Simulation summary

Calculations on an In atom (neighbours O at 2.18, 2.19, 2.21, 2.23 and 2.34 Å; H at 1.86 Å; nearest metal Zn at 3.02 Å; 1.86 Å from the defect) at interstitial H (charge -1; as H on metal; nearest metals In at 1.9 Å, In at 2.1 Å, In at 2.9 Å, In at 3.2 Å and In at 3.7 Å) in amorphous In-Ga-Zn oxide (In:Ga:Zn = 3:1:1) with r²SCAN (remark: such values missed their lab check, which had only other elements; a learned potential made the glass; usually not the lowest form at this charge; includes a lasting rearrangement of the glass; the sign means little, as η is near 1) yield a ¹¹⁵In C_Q of -184 MHz and an EFG asymmetry parameter η of 0.94.

Calculations on an In atom (bonded to 5 O; to 6 O without the defect; 2.75 Å from the defect) at an O vacancy holding one H (charge -1; as H on metal; the missing O was bonded to 1 In and 3 Ga; nearest metals Ga at 2.0 Å, Ga at 2.2 Å, Ga at 2.5 Å, In at 2.5 Å and In at 2.9 Å) in amorphous InGaZnO4 with LAK on r2SCAN geometries (remark: such values missed their lab check, which had only other elements; a learned potential made the glass; metals trap two of the electrons, and in HSE06 such forms are almost never as stable as charge +1) yield a ¹¹⁵In C_Q of 306 MHz.

With r²SCAN, we obtain for an In atom (bonded to 6 O at 2.10 to 2.60 Å) in amorphous In-Ga-Zn oxide (In:Ga:Zn = 2:1:2) (defect-free, quenched sample 2) (remark: such values missed their lab check, which had only other elements; a learned potential made the glass; the sign means little, as η is near 1) a ¹¹⁵In C_Q of 188 MHz and an EFG asymmetry parameter η of 0.96.

Calculations on an In atom (bonded to 5 O at 2.08 to 2.23 Å) in amorphous In-Ga mixed oxide with a molar In-to-Ga ratio of 1:1 (melt-quench model no. 2, without defects) with LAK on r2SCAN geometries (remark: such values missed their lab check, which had only other elements; a learned potential made the glass) yield a ¹¹⁵In C_Q of -221 MHz.

With LAK on r2SCAN geometries, we obtain for an In atom (bonded to 5 O; 3.40 Å from the defect) at interstitial H (charge -1; as H on metal; nearest metals Ga at 1.6 Å, In at 2.2 Å, Zn at 2.5 Å, In at 3.4 Å and Ga at 3.5 Å) in amorphous oxide with a metal composition of In:Ga:Zn = 1:1:4 (remark: such values missed their lab check, which had only other elements; a learned potential made the glass; usually not the lowest form at this charge; includes a lasting rearrangement of the glass) a ¹¹⁵In C_Q of 224 MHz.

Calculations on an In atom (bonded to 4 O; to 5 O without the defect; 2.54 Å from the defect) at an O vacancy (charge +2; the missing O was bonded to 4 In; nearest metals In at 2.2 Å, In at 2.5 Å, In at 2.9 Å, In at 3.0 Å and In at 3.6 Å) in amorphous-phase In₂O₃ with r²SCAN (remark: such values missed their lab check, which had only other elements; a learned potential made the glass) yield a ¹¹⁵In C_Q of 328 MHz and an EFG asymmetry parameter η of 0.47.

With HSE06 on r2SCAN geometries, we obtain for an In atom (bonded to 5 O; 3.94 Å from the defect) at interstitial H (charge +1; as a hydroxyl; nearest metals Zn at 2.3 Å, Zn at 2.5 Å, Zn at 2.5 Å, In at 2.6 Å and In at 2.7 Å) in amorphous In-Ga-Zn oxide (In:Ga:Zn = 3:1:2) (remark: such values missed their lab check, which had only other elements; a learned potential made the glass) a ¹¹⁵In C_Q of 219 MHz.

Calculations on an In atom (bonded to 6 O; 3.71 Å from the defect) at interstitial H (charge -1; as H on metal; nearest metals In at 1.8 Å, In at 2.0 Å, Ga at 3.2 Å, In at 3.3 Å and Zn at 3.5 Å) in amorphous oxide with a metal composition of In:Ga:Zn = 10:1:1 with HSE06 on r2SCAN geometries (remark: such values missed their lab check, which had only other elements; a learned potential made the glass; usually not the lowest form at this charge; the sign means little, as η is near 1) yield a ¹¹⁵In C_Q of 247 MHz.

With HSE06 on r2SCAN geometries, we obtain for an In atom (bonded to 5 O at 2.04 to 2.19 Å) in amorphous oxide with a metal composition of In:Ga:Zn = 4:2:3 (melt-quench model no. 2, without defects) (remark: such values missed their lab check, which had only other elements; a learned potential made the glass) a ¹¹⁵In C_Q of 224 MHz.

With LAK on r2SCAN geometries, we obtain for an In atom (bonded to 6 O at 2.07 to 2.53 Å) in amorphous In-Ga-Zn oxide (In:Ga:Zn = 2:2:1) (defect-free, quenched sample 5) (remark: such values missed their lab check, which had only other elements; a learned potential made the glass) a ¹¹⁵In C_Q of -111 MHz.

With LAK on r2SCAN geometries, we obtain for an In atom (bonded to 6 O; 3.99 Å from the defect) at an O vacancy holding one H (charge +1; as H on metal; the missing O was bonded to 3 In and 1 Zn; nearest metals In at 2.0 Å, Zn at 2.5 Å, In at 2.6 Å, In at 2.8 Å and In at 3.0 Å) in amorphous In-Zn oxide (In:Zn = 5:1) (remark: such values missed their lab check, which had only other elements; a learned potential made the glass) a ¹¹⁵In C_Q of -192 MHz.

With HSE06 on r2SCAN geometries, we obtain for an In atom (with a share of the trapped electrons; neighbours O at 2.15, 2.15, 2.16, 2.30 and 2.44 Å; nearest metal In at 3.12 Å; 4.74 Å from the defect) at interstitial H (charge -1; as a hydroxyl; nearest metals In at 2.6 Å, In at 2.6 Å, In at 3.2 Å, Ga at 3.2 Å and In at 3.3 Å) in amorphous In-Ga oxide (In:Ga = 3:1) (remark: such values missed their lab check, which had only other elements; a learned potential made the glass; it may ionize in a larger cell; metals trap two of the electrons, and in HSE06 such forms are almost never as stable as charge +1; the sign means little, as η is near 1) a ¹¹⁵In C_Q of -101 MHz and an EFG asymmetry parameter η of 0.82.

With LAK on r2SCAN geometries, we obtain for an In atom (bonded to 5 O; 3.87 Å from the defect) at an O vacancy holding two H (charge 0; as two H on metals; the missing O was bonded to 2 In and 1 Zn; nearest metals In at 2.1 Å, In at 2.1 Å, Zn at 2.2 Å, In at 3.2 Å and Zn at 3.2 Å) in amorphous oxide with a metal composition of In:Ga:Zn = 5:1:3 (remark: such values missed their lab check, which had only other elements; a learned potential made the glass) a ¹¹⁵In C_Q of 178 MHz.

Calculations on an In atom (bonded to 6 O; 2.78 Å from the defect) at interstitial H (charge +1; as a hydroxyl; nearest metals In at 2.6 Å, Ga at 2.6 Å, In at 2.8 Å, In at 3.1 Å and In at 3.1 Å) in amorphous In-Ga-Zn oxide (In:Ga:Zn = 3:2:1) with r²SCAN (remark: such values missed their lab check, which had only other elements; a learned potential made the glass; includes a lasting rearrangement of the glass; the sign means little, as η is near 1) yield a ¹¹⁵In C_Q of 155 MHz and an EFG asymmetry parameter η of 0.94.

With r²SCAN, we obtain for an In atom (bonded to 6 O; 2.53 Å from the defect) at interstitial H (charge +1; as a hydroxyl; nearest metals Ga at 2.5 Å, In at 2.5 Å, In at 2.5 Å, Zn at 2.7 Å and In at 3.3 Å) in amorphous oxide with a metal composition of In:Ga:Zn = 4:1:1 (remark: such values missed their lab check, which had only other elements; a learned potential made the glass) a ¹¹⁵In C_Q of 211 MHz and an EFG asymmetry parameter η of 0.64.

Calculations on an In atom (bonded to 5 O; 3.33 Å from the defect) at interstitial H (charge -1; as H on metal; nearest metals Zn at 1.7 Å, Zn at 1.7 Å, Zn at 1.8 Å, Zn at 2.8 Å and In at 3.2 Å) in amorphous In-Zn mixed oxide with a molar In-to-Zn ratio of 1:2 with HSE06 on r2SCAN geometries (remark: such values missed their lab check, which had only other elements; a learned potential made the glass; it may ionize in a larger cell; usually not the lowest form at this charge) yield a ¹¹⁵In C_Q of 208 MHz.